DFT results

When Rb2SiTe2Se (C2/m) is calculated with r²SCAN+rVV10, the V$_{zz}$(Si) is -2.72 ×10²¹ V/m², the (V$_{xx}$ − V$_{yy}$)/V$_{zz}$ at the Si site is 0.66, the V$_{zz}$(Se) is -31.0 ×10²¹ V/m² and the (V$_{xx}$ − V$_{yy}$)/V$_{zz}$ at the Se site is 0.41.
When orthorhombic Ag4 Ga2 Zn1 (Immm) is calculated with DFT (r2SCAN), the V$_{zz}$(Zn) is -5.66 ×10²¹ V/m², the (V$_{xx}$ − V$_{yy}$)/V$_{zz}$ at the Zn site is 0.88, the modulus of the zinc nuclear quadrupole coupling e²Qq/h is 16.7 MHz, the highest pure quadrupole resonance frequency of zinc is 4.51 MHz, the V$_{zz}$(Ga) is -3.42 ×10²¹ V/m² and the (V$_{xx}$ − V$_{yy}$)/V$_{zz}$ at the Ga site is 0.43.
When InSb2Se3 (P-3m1) is calculated with r²SCAN+rVV10, the V$_{zz}$(In) is 7.37 ×10²¹ V/m², the (V$_{xx}$ − V$_{yy}$)/V$_{zz}$ at the In site is 0.00, the modulus of the indium nuclear quadrupole coupling e²Qq/h is 138 MHz and the highest pure quadrupole resonance frequency of indium is 22.9 MHz.
When trigonal F6 Ga1 In1 V1 (P312) is calculated with r²SCAN+U, the V$_{zz}$(In) is -2.67 ×10²¹ V/m², the (V$_{xx}$ − V$_{yy}$)/V$_{zz}$ at the In site is 0.00, the modulus of the indium nuclear quadrupole coupling e²Qq/h is 49.8 MHz, the highest pure quadrupole resonance frequency of indium is 8.30 MHz, the V$_{zz}$(Ga) is 1.29 ×10²¹ V/m² and the (V$_{xx}$ − V$_{yy}$)/V$_{zz}$ at the Ga site is 0.00.